formula, system, theory, remark, result
amorphous indium zinc oxide with an atomic In:Zn ratio of 1:1, "Zn atom (bonded to 4 O; 3.55 Å from the defect) at an O vacancy (charge 0; the missing O was bonded to 1 In and 3 Zn; nearest metals In at 1.5 Å, Zn at 1.7 Å, Zn at 2.4 Å, Zn at 2.4 Å and In at 3.4 Å)", r²SCAN, not checked against measurements; a learned potential made the glass; with the core hole its sign may differ, Zn 1s BE shift (initial state only) vs. mean Zn BE of the defect-free film 0.22 eV; defect-induced initial-state shift in the Zn 1s binding energy of the same atom 0.13 eV
amorphous In-Ga-Zn oxide (In:Ga:Zn = 2:1:2), "Zn atom (neighbours O at 1.97, 2.03, 2.03 and 2.09 Å; nearest metal In at 2.90 Å; 2.15 Å from the defect) at an O vacancy (charge +2; the missing O was bonded to 1 Ga and 3 Zn; nearest metals Ga at 2.1 Å, Zn at 2.2 Å, Zn at 2.3 Å, Zn at 2.7 Å and Zn at 3.2 Å)", r²SCAN, "not checked against measurements; a learned potential made the glass; includes a lasting rearrangement of the glass; without the cell's charged background, about 0.2 eV higher per unit of positive charge; with the core hole its sign may differ", Zn 1s BE shift (initial state only) vs. mean Zn BE of the defect-free film 0.44 eV; defect-induced initial-state shift in the Zn 1s binding energy of the same atom 0.56 eV
amorphous Ga-Zn oxide (Ga:Zn = 1:1), "Zn atom (bonded to 4 O; 3.14 Å from the defect) at interstitial H (charge -1; as a hydroxyl; nearest metals Ga at 2.4 Å, Zn at 2.4 Å, Zn at 2.7 Å, Zn at 3.1 Å and Zn at 3.2 Å)", r²SCAN, "not checked against measurements; a learned potential made the glass; metals trap two of the electrons, and in HSE06 such forms are almost never as stable as charge +1; includes a lasting rearrangement of the glass; without the cell's charged background, about 0.2 eV higher per unit of positive charge; with the core hole its sign may differ", Zn 1s BE shift (initial state only) vs. mean Zn BE of the defect-free film 0.00 eV; defect-induced initial-state shift in the Zn 1s binding energy of the same atom -0.24 eV
amorphous In-Ga-Zn-O (In:Ga:Zn = 5:1:3), "Zn atom (bonded to 4 O; 3.27 Å from the defect) at interstitial H (charge -1; as H on metal; nearest metals Zn at 1.6 Å, Zn at 1.7 Å, Zn at 2.9 Å, In at 2.9 Å and Ga at 3.0 Å)", r²SCAN, "not checked against measurements; a learned potential made the glass; usually not the lowest form at this charge; without the cell's charged background, about 0.2 eV higher per unit of positive charge; with the core hole its sign may differ", Zn 1s BE shift (initial state only) vs. mean Zn BE of the defect-free film -0.30 eV; defect-induced initial-state shift in the Zn 1s binding energy of the same atom -0.26 eV
amorphous In-Ga-Zn oxide (In:Ga:Zn = 1:1:4), "Zn atom (bonded to 4 O; 3.75 Å from the defect) at an O vacancy (charge 0; the missing O was bonded to 4 Zn; nearest metals Zn at 1.7 Å, Zn at 1.9 Å, Zn at 1.9 Å, Zn at 3.0 Å and In at 3.4 Å)", r²SCAN, not checked against measurements; a learned potential made the glass; with the core hole its sign may differ, Zn 1s BE shift (initial state only) vs. mean Zn BE of the defect-free film 0.12 eV; defect-induced initial-state shift in the Zn 1s binding energy of the same atom -0.09 eV
low-density amorphous structure of InGaZnO4 at 5.24 grams per cubic centimetre, "Zn atom (bonded to 3 O; 3.14 Å from the defect) at an O vacancy (charge +2; the missing O was bonded to 2 Ga and 1 Zn; nearest metals Zn at 2.8 Å, Ga at 3.0 Å, Ga at 3.1 Å, Ga at 3.1 Å and Zn at 3.1 Å)", r²SCAN, "not checked against measurements; a learned potential made the glass; includes a lasting rearrangement of the glass; without the cell's charged background, about 0.2 eV higher per unit of positive charge; with the core hole its sign may differ", Zn 1s BE shift (initial state only) vs. mean Zn BE of the defect-free film 0.90 eV; defect-induced initial-state shift in the Zn 1s binding energy of the same atom 0.12 eV
amorphous In-Ga-Zn oxide (In:Ga:Zn = 2:1:1), "Zn atom (neighbours O at 1.93, 2.00, 2.00, 2.10 and 2.28 Å; nearest metal In at 3.02 Å), defect-free, quenched sample 3", r²SCAN, not checked against measurements; a learned potential made the glass, Zn 1s BE shift (initial state only) vs. mean Zn BE of the defect-free film -0.27 eV
amorphous In-Ga-Zn-O (In:Ga:Zn = 5:1:6), "Zn atom (bonded to 4 O; 2.93 Å from the defect) at interstitial H (charge -1; as H on metal; nearest metals Ga at 1.6 Å, Ga at 2.4 Å, Zn at 2.4 Å, Zn at 2.9 Å and In at 3.2 Å)", r²SCAN, "not checked against measurements; a learned potential made the glass; usually not the lowest form at this charge; without the cell's charged background, about 0.2 eV higher per unit of positive charge; with the core hole its sign may differ", Zn 1s BE shift (initial state only) vs. mean Zn BE of the defect-free film 0.05 eV; defect-induced initial-state shift in the Zn 1s binding energy of the same atom 0.08 eV
amorphous In-Ga-Zn-O (In:Ga:Zn = 1:1:2), "Zn atom (bonded to 3 O; to 4 O without the defect; 2.43 Å from the defect) at an O vacancy (charge 0; the missing O was bonded to 1 In and 3 Zn; nearest metals In at 1.6 Å, Zn at 1.8 Å, Zn at 2.3 Å, Zn at 2.4 Å and Ga at 3.6 Å)", r²SCAN, not checked against measurements; a learned potential made the glass; with the core hole its sign may differ, Zn 1s BE shift (initial state only) vs. mean Zn BE of the defect-free film 0.98 eV; defect-induced initial-state shift in the Zn 1s binding energy of the same atom 0.88 eV
amorphous In-Ga-Zn-O (In:Ga:Zn = 4:1:1), "Zn atom (bonded to 4 O; 2.34 Å from the defect) at interstitial H (charge -1; as H on metal; nearest metals Zn at 1.7 Å, Ga at 1.7 Å, Zn at 2.3 Å, Zn at 2.7 Å and Ga at 3.1 Å)", r²SCAN, "not checked against measurements; a learned potential made the glass; usually not the lowest form at this charge; without the cell's charged background, about 0.2 eV higher per unit of positive charge; with the core hole its sign may differ", Zn 1s BE shift (initial state only) vs. mean Zn BE of the defect-free film -0.18 eV; defect-induced initial-state shift in the Zn 1s binding energy of the same atom 0.08 eV
amorphous In-Zn oxide (In:Zn = 5:1), "Zn atom (bonded to 4 O; to 5 O without the defect; 2.49 Å from the defect) at an O vacancy holding one H (charge +1; as H on metal; the missing O was bonded to 3 In and 1 Zn; nearest metals In at 2.0 Å, Zn at 2.5 Å, In at 2.6 Å, In at 2.8 Å and In at 3.0 Å)", r²SCAN, "not checked against measurements; a learned potential made the glass; without the cell's charged background, about 0.2 eV higher per unit of positive charge; with the core hole its sign may differ", Zn 1s BE shift (initial state only) vs. mean Zn BE of the defect-free film 0.88 eV; defect-induced initial-state shift in the Zn 1s binding energy of the same atom 0.75 eV
amorphous In-Ga-Zn-O (In:Ga:Zn = 2:1:3), "Zn atom (bonded to 5 O; to 4 O without the defect; 3.57 Å from the defect) at an O vacancy (charge +2; the missing O was bonded to 2 In, 1 Ga and 1 Zn; nearest metals In at 2.2 Å, Ga at 2.3 Å, In at 2.3 Å, Zn at 2.9 Å and Zn at 3.4 Å)", r²SCAN, "not checked against measurements; a learned potential made the glass; includes a lasting rearrangement of the glass; without the cell's charged background, about 0.2 eV higher per unit of positive charge; with the core hole its sign may differ", Zn 1s BE shift (initial state only) vs. mean Zn BE of the defect-free film 0.15 eV; defect-induced initial-state shift in the Zn 1s binding energy of the same atom -0.08 eV
amorphous indium zinc oxide with an atomic In:Zn ratio of 1:5, "Zn atom (bonded to 4 O; 3.49 Å from the defect) at an O vacancy holding two H (charge 0; as two H on metals; the missing O was bonded to 3 In; nearest metals In at 2.0 Å, In at 2.3 Å, In at 2.8 Å, Zn at 3.5 Å and Zn at 3.6 Å)", r²SCAN, not checked against measurements; a learned potential made the glass; with the core hole its sign may differ, Zn 1s BE shift (initial state only) vs. mean Zn BE of the defect-free film 0.03 eV; defect-induced initial-state shift in the Zn 1s binding energy of the same atom 0.11 eV
amorphous In-Ga-Zn-O (In:Ga:Zn = 1:3:2), "Zn atom (bonded to 4 O; to 5 O without the defect; 3.04 Å from the defect) at interstitial H (charge +1; as a hydroxyl; nearest metals Zn at 2.4 Å, Zn at 2.5 Å, In at 2.6 Å, Zn at 2.7 Å and Zn at 3.0 Å)", r²SCAN, "not checked against measurements; a learned potential made the glass; without the cell's charged background, about 0.2 eV higher per unit of positive charge; with the core hole its sign may differ", Zn 1s BE shift (initial state only) vs. mean Zn BE of the defect-free film 0.21 eV; defect-induced initial-state shift in the Zn 1s binding energy of the same atom 0.35 eV
amorphous indium zinc oxide with an atomic In:Zn ratio of 1:2, "Zn atom (bonded to 4 O; 2.54 Å from the defect) at an O vacancy (charge +2; the missing O was bonded to 1 In and 3 Zn; nearest metals In at 2.3 Å, Zn at 2.4 Å, Zn at 2.5 Å, Zn at 2.7 Å and Zn at 3.3 Å)", r²SCAN, "not checked against measurements; a learned potential made the glass; without the cell's charged background, about 0.2 eV higher per unit of positive charge; with the core hole its sign may differ", Zn 1s BE shift (initial state only) vs. mean Zn BE of the defect-free film 0.48 eV; defect-induced initial-state shift in the Zn 1s binding energy of the same atom 0.41 eV
amorphous In-Zn oxide (In:Zn = 2:1), "Zn atom (neighbours O at 1.89, 1.97, 1.99 and 2.12 Å; nearest metal In at 3.10 Å), defect-free, quenched sample 2", r²SCAN, not checked against measurements; a learned potential made the glass, Zn 1s BE shift (initial state only) vs. mean Zn BE of the defect-free film -0.27 eV
amorphous In-Ga-Zn-O (In:Ga:Zn = 3:1:2), "Zn atom (bonded to 4 O and 1 H; to 4 O without the defect; 2.16 Å from the defect) at interstitial H (charge -1; as H on metal; nearest metals Ga at 1.7 Å, In at 1.9 Å, Zn at 2.2 Å, Ga at 3.0 Å and In at 3.4 Å)", r²SCAN, "not checked against measurements; a learned potential made the glass; the structure isn't a minimum in HSE06; usually not the lowest form at this charge; without the cell's charged background, about 0.2 eV higher per unit of positive charge; with the core hole its sign may differ", Zn 1s BE shift (initial state only) vs. mean Zn BE of the defect-free film 0.15 eV; defect-induced initial-state shift in the Zn 1s binding energy of the same atom 0.12 eV
amorphous indium zinc oxide with an atomic In:Zn ratio of 1:3, "Zn atom (bonded to 3 O; to 4 O without the defect; 2.98 Å from the defect) at interstitial H (charge -1; as a hydroxyl; nearest metals In at 2.3 Å, Zn at 2.4 Å, Zn at 2.6 Å, In at 2.7 Å and Zn at 2.7 Å)", r²SCAN, "not checked against measurements; a learned potential made the glass; it may ionize in a larger cell; metals trap two of the electrons, and in HSE06 such forms are almost never as stable as charge +1; without the cell's charged background, about 0.2 eV higher per unit of positive charge; with the core hole its sign may differ", Zn 1s BE shift (initial state only) vs. mean Zn BE of the defect-free film 0.78 eV; defect-induced initial-state shift in the Zn 1s binding energy of the same atom 0.50 eV
amorphous gallium zinc oxide with an atomic Ga:Zn ratio of 1:2, "Zn atom (with a share of the trapped electrons; neighbours O at 1.99, 2.04 and 2.06 Å; nearest metal Ga at 2.57 Å; 1.63 Å from the defect) at an O vacancy (charge 0; the missing O was bonded to 1 Ga and 2 Zn; nearest metals Ga at 1.5 Å, Zn at 1.6 Å, Zn at 2.0 Å, Ga at 3.1 Å and Zn at 3.6 Å)", r²SCAN, not checked against measurements; a learned potential made the glass; with the core hole its sign may differ, Zn 1s BE shift (initial state only) vs. mean Zn BE of the defect-free film 0.66 eV; defect-induced initial-state shift in the Zn 1s binding energy of the same atom 1.06 eV
amorphous gallium zinc oxide with an atomic Ga:Zn ratio of 1:5, "Zn atom (neighbours O at 1.91, 1.97, 2.00 and 2.13 Å; nearest metal Ga at 2.74 Å; 2.55 Å from the defect) at interstitial H (charge +1; as a hydroxyl; nearest metals Zn at 2.4 Å, Zn at 2.5 Å, Zn at 2.5 Å, Zn at 2.6 Å and Zn at 2.6 Å)", r²SCAN, "not checked against measurements; a learned potential made the glass; without the cell's charged background, about 0.2 eV higher per unit of positive charge; with the core hole its sign may differ", Zn 1s BE shift (initial state only) vs. mean Zn BE of the defect-free film 0.15 eV; defect-induced initial-state shift in the Zn 1s binding energy of the same atom 0.54 eV
amorphous In-Ga-Zn-O (In:Ga:Zn = 3:1:1), "Zn atom (bonded to 4 O; to 5 O without the defect; 2.27 Å from the defect) at an O vacancy holding two H (charge +2; as one H on metal and a hydroxyl; the missing O was bonded to 1 In and 3 Zn; nearest metals In at 2.0 Å, Zn at 2.1 Å, Zn at 2.3 Å, Zn at 2.8 Å and Zn at 3.1 Å)", r²SCAN, "not checked against measurements; a learned potential made the glass; without the cell's charged background, about 0.2 eV higher per unit of positive charge; with the core hole its sign may differ", Zn 1s BE shift (initial state only) vs. mean Zn BE of the defect-free film 0.50 eV; defect-induced initial-state shift in the Zn 1s binding energy of the same atom 0.46 eV
amorphous In-Ga-Zn-O (In:Ga:Zn = 1:3:6), "Zn atom (bonded to 5 O; to 4 O without the defect; 2.38 Å from the defect) at interstitial H (charge -1; as a hydroxyl; nearest metals Zn at 2.4 Å, Zn at 2.4 Å, Zn at 2.6 Å, Ga at 2.7 Å and Ga at 2.8 Å)", r²SCAN, "not checked against measurements; a learned potential made the glass; metals trap two of the electrons, and in HSE06 such forms are almost never as stable as charge +1; includes a lasting rearrangement of the glass; without the cell's charged background, about 0.2 eV higher per unit of positive charge; with the core hole its sign may differ", Zn 1s BE shift (initial state only) vs. mean Zn BE of the defect-free film 0.20 eV; defect-induced initial-state shift in the Zn 1s binding energy of the same atom -0.17 eV
amorphous In-Ga-Zn-O (In:Ga:Zn = 2:2:1), "Zn atom (bonded to 4 O; 3.47 Å from the defect) at interstitial H (charge -1; as a hydroxyl; nearest metals Zn at 2.2 Å, In at 2.5 Å, In at 2.6 Å, Ga at 2.7 Å and Zn at 2.7 Å)", r²SCAN, "not checked against measurements; a learned potential made the glass; metals trap two of the electrons, and in HSE06 such forms are almost never as stable as charge +1; includes a lasting rearrangement of the glass; without the cell's charged background, about 0.2 eV higher per unit of positive charge; with the core hole its sign may differ", Zn 1s BE shift (initial state only) vs. mean Zn BE of the defect-free film 0.39 eV; defect-induced initial-state shift in the Zn 1s binding energy of the same atom 0.16 eV